Simulation summary

Formula, Symmetry, Case, Method, Remark, Result
Pd3Pt3Mn2, P1, -, r²SCAN, -, net magnetization 0.00 μB per atom
CsCl-type SrO, -, at 15 GPa, r²SCAN, doubtful, hole eff. mass (directional harmonic avg.) 0.802 m₀
NiLaLiSi, F-43m, -, MACE-MPA-0 (machine-learned potential), without LO-TO splitting, top zone-centre optical mode 406 cm-1
NaCuSe, Cmme, -1% biaxial strain in the (001) plane, LDA, -, computed minimum direct energy gap 1.947 eV
4H-ZnSe, P63mc, "initial space group P63mc, form 2", r²SCAN, -, energy relative to the P63mc (form 1) phase 1.02 meV atom⁻¹
AsN9, R-3, in the SbN9 lattice, HSE06+D3, -, electron band mass 6.88 m₀
SnSi3O6, R3, in the SnGe3O6 lattice, r2SCAN+rVV10, -, avg. NN distance rNN 1.879 Å; d_avg (Si site to first-shell neighbours) 1.874 Å
SnCu6, R-3m, -, PET-MAD-S 1.6 (machine-learned potential), -, cell volume per atom 13.0 Å³/atom
CoGeO3, R32, spin polarisation off, HSE06, -, computed Eg 0.00 eV
C22H14N2, P21/c, -, HSE06+D3, -, computed minimum direct energy gap 2.920 eV
Ga2Hf3, P4/mbm, +1% biaxial strain parallel to (001), mBEEF, -, N(E) within ~0.2 eV of EF 1.017 states/eV per atom; strain energy per atom 2.675 meV atom⁻¹; average in-plane stress (tensile positive) 1.835 GPa
Al3InPSb3, R3m, -, PET-OMAD-S (machine-learned potential), -, bulk modulus B0 53 GPa